First-principles data

Calculations on hexagonal TmAgGe (P-62m, #189) with DFT (r2SCAN) yield a density of 9.74 g/cm³, an energy above competing phases of -69 meV/atom and a states at Fermi level of 0.10 per eV per atom. Calculations on orthorhombic Rb3PO4 (Pmmn, #59) with DFT (r2SCAN) yield a density of 3.89 g/cm³, an energy above competing phases of 16 meV/atom and a cohesive energy of 4.46 eV/atom. Calculations on CaGdAlO4 (I4mm) with DFT (r2SCAN) yield a density of 6.02 g/cm³, an energy above competing phases of 5 meV/atom and a cohesive energy of 6.48 eV/atom. Calculations on rhombohedral K3NaCaCl6 (R-3c, #167) with DFT (r2SCAN) yield a density of 2.11 g/cm³, an energy above competing phases of 14 meV/atom and a cohesive energy of 3.58 eV/atom. With DFT (r2SCAN), we obtain for Al4SnTe4 (I-4) a density of 4.31 g/cm³, an energy above competing phases of 2 meV/atom and a cohesive energy of 3.39 eV/atom. Calculations on rhombohedral LiFeSiO4 (R3, #146) with r2SCAN+U yield a density of 3.07 g/cm³ and an energy above competing phases of 20 meV/atom. With r2SCAN+U+rVV10, we obtain for trigonal MnCrZrO7 (P-3, #147) a density of 4.17 g/cm³ and an energy above competing phases of 51 meV/atom. Calculations on tetragonal La2ThV2N6 (I4/mmm, #139) with DFT (r2SCAN) yield a density of 7.73 g/cm³, an energy above competing phases of -32 meV/atom, a cohesive energy of 6.32 eV/atom and a states at Fermi level of 0.38 per eV per atom. With DFT (r2SCAN), we obtain for trigonal Gd6O(CO3)6(OH)4 (P3, #143) a density of 5.62 g/cm³, an energy above competing phases of 36 meV/atom and a cohesive energy of 6.07 eV/atom. Calculations on orthorhombic Hf3Os2AuHg (Cmmm, #65) with DFT (r2SCAN) yield a density of 17.01 g/cm³, an energy above competing phases of 93 meV/atom, a cohesive energy of 6.13 eV/atom and a states at Fermi level of 0.36 per eV per atom. With DFT (r2SCAN), we obtain for fcc Al a density of 2.82 g/cm³, an energy above competing phases of 1 meV/atom, a cohesive energy of 3.59 eV/atom and a states at Fermi level of 0.37 per eV per atom. In the lab, Al (Fm-3m) shows a density of 2.7 g/cm³ (cubic, 293 K) and a cohesive energy of 329.7 kJ/mol (atomisation enthalpy at 298 K). Calculations on spinel ZnIn2O4 with DFT (r2SCAN) yield a density of 6.71 g/cm³, an energy above competing phases of 33 meV/atom and a cohesive energy of 4.28 eV/atom.